the gas-phase abstraction TaBr5 + CH3 → TaBr4 + CH3Br by PBE0-D3(BJ)//ωB97X-D3(BJ) (remark: the same calculation in ωB97M-V missed its lab check on activation energies; strong spin-orbit coupling is left out) → enthalpy of activation at 298 K (doublet pathway, from separated reactants) 10.4 kJ mol⁻¹
gas-phase reaction Zn(OMe)2 + NH3 → Zn(NH2)(OMe) + MeOH by transition-state theory on PBE0-D3(BJ) (remark: not checked against measurements; the saddle lies below the separated products; the reactants first form a complex; the barrier from the reactants' complex may be much higher) → log10(k′/s⁻¹), with k′ the pseudo-first-order rate constant at 100 Pa co-reactant and 200 °C 4.2, log10(k′/s⁻¹), with k′ the pseudo-first-order rate constant at 100 Pa co-reactant and 300 °C 4.0, log10(k′/s⁻¹), with k′ the pseudo-first-order rate constant at 100 Pa co-reactant and 400 °C 3.8
the gas-phase dissociation SiF(NCO) → SiF + NCO by B2GP-PLYP-D3(BJ)//ωB97X-D3(BJ) (remark: not checked against measurements) → energy required to break the bond at T = 0 K 5.00 eV
SiClI(ads) → SiCl(ads) + I(ads) on Si-terminated tetragonal MoSi₂(112) by harmonic transition-state theory on r2SCAN+rVV10//rev-vdW-DF2 (remark: the same calculation in rev-vdW-DF2 missed its lab check on barriers) → log10 of the forward rate constant in s⁻¹ at 200 °C 11.2, log10 of the forward rate constant in s⁻¹ at 300 °C 11.4, log10 of the forward rate constant in s⁻¹ at 400 °C 11.5
clean (2 × 1) Si(001) surface, band of the Si-H stretch of SiH3 bonded to Si (mixed with the symmetric Si-H stretch of SiH2 bonded to Ge and Si; 3 modes per cell) at the reacting site after the step Si2H6(g) → Si2H5* + H* (at neighbouring atoms of two dimers in one row (bare Si and bare Ge)), 2.4 nm² cell by r2SCAN+rVV10 (remark: not checked against measurements; this method's intensities are noisy on Si and Ge, and weak ones by twofold or more; the product may have lower forms) → IR intensity per cell with the field normal to the surface 63 km/mol
polar o-ZrO₂ with 6.25% of the cations replaced by Ge, stress-free, one quasi-random Zr30Ge2O64 cell by LDA (remark: not checked against measurements) → BH 211 GPa, shear modulus (Voigt–Reuss–Hill average) 98 GPa
freestanding (100)-oriented HfO₂ thin film 6 cation layers thick, cut from the ferroelectric orthorhombic Pca2_1 phase, polar axis c, at +1.5% biaxial strain, bare by r2SCAN on r2SCAN+rVV10 geometries (remark: not checked against measurements) → total energy of the uncleaved crystal at matching strain relative to that of undeformed monoclinic bulk (space group P21/c) 76.3 meV per cation
amorphous In-Ga-Zn-O (In:Ga:Zn = 1:1:4), O atom (bonded to 1 In and 3 Zn; 3.30 Å from the defect) at an O vacancy holding one H (charge +1; as H on metal; the missing O was bonded to 1 In, 1 Ga and 1 Zn; nearest metals In at 1.8 Å, Zn at 2.5 Å, Ga at 2.6 Å, In at 3.2 Å and Zn at 3.4 Å) by r²SCAN (remark: such values missed their lab check; a learned potential made the glass; the sign means little, as η is near 1) → C_Q(¹⁷O) 1.31 MHz, electric field gradient asymmetry parameter 0.90
bare TiN(100), reaction Mo(NMe2)4 → C8H23MoN4* + H* (by C-H scission, on the surface's metal atoms; Mo(NMe2)4 = tetrakis(dimethylamido)molybdenum) at a full inhibitor layer of bis(dimethylamino)dimethylsilane (bound by SiMe2(NMe2)2 → SiC4H12N* + C2H6N*; 1.1 per nm²), less one molecule per cell,, 1.78 nm² cell, gas at 10 Pa by transition-state theory on rev-vdW-DF2//r2SCAN+rVV10 (remark: not checked against measurements; with estimated vibrations) → log10 of the net rate per site in s⁻¹ at 150 °C, for this reaction in the absence of competing ones -13.0, log10 of the net rate per site in s⁻¹ at 250 °C, for this reaction in the absence of competing ones -8.0, log10 of the net rate per site in s⁻¹ at 350 °C, for this reaction in the absence of competing ones -4.7
H₃PO₄-mediated Si–N bond hydrolysis in Si(OH)₃–NHBH₂ (SiBN cluster model) in water, 3 further explicit waters, etchant at 1 mol/L, direct path with no adduct by PBE0-D3(BJ)/SMD//B3LYP-D4 (remark: this method missed its lab check; ωB97M-V's Si-N barriers are far below those from measured etch rates) → overall free-energy barrier ΔG‡ (25 °C, largest climb from the reactants or any earlier minimum) 96.9 kJ mol⁻¹, base-10 logarithm of the per-bond Eyring rate in s⁻¹ at 25 °C and an etchant concentration of 1 mol L⁻¹ -4.2
Ru (P6₃/mmc), migration of the F interstitial by RPBE on rescaled r2SCAN geometries (remark: not checked against measurements; reaching this path from the most stable site may cost more) → activation energy for migration along [001] neglecting zero-point energy 0.46 eV, migration energy Em along [001] including r2SCAN ZPE 0.45 eV
F-covered Ti(0001) (0.8 F atoms per nm² on the terrace), etch step *Ti + *F → TiF(g) (the Ti is an adatom, and takes F from the terrace), 1.19 nm² cell by r2SCAN+rVV10 (remark: not checked against measurements; a higher saddle may lie on the way; r2SCAN+rVV10's magnetism here may be an artefact) → ΔE‡ 0.39 eV, backward barrier from the adsorbed product state 0.07 eV